| Crystal | System | Theory | Remark | Result |
|---|---|---|---|---|
| layered hexagonal ZnO doped with 50 cat% Mg, held flat | in-plane cell vectors of the wurtzite phase's (0001) plane scaled by +2% biaxial strain, one special quasi-random Zn₂₄Mg₂₄O₄₈ cell | r²SCAN | not checked against measurements | energy relative to the wurtzite film 74.8 meV per formula unit |
| MoSi₂ (C11b), (114)[11̄0] symmetric tilt GB, Mo on Si site | antisite atoms at a planar density of 1 per 0.81 nm² | PBEsol | not checked against measurements; the fracture surfaces are metastable | Rice-Wang Δ(2γ_int) per antisite atom, negative if embrittling, for the as-cleaved site of the antisite atom 1.26 eV |